the gas-phase dissociative ionization e⁻ + SnF(dmamp) → Sn(dmamp)⁺ + F + 2 e⁻, dmamp: 1-dimethylamino-2-methyl-2-propoxo by r²SCAN-D4//ωB97X-D3(BJ) (remark: not checked against measurements) => 0 K thermochemical threshold energy 10.88 eV
ion-pair production in the gas phase (e + ClOF → ClO⁺ + F⁻ + e) by CCSD(T)//ωB97X-D3(BJ) (remark: not checked against measurements) => 0 K thermochemical threshold energy 9.00 eV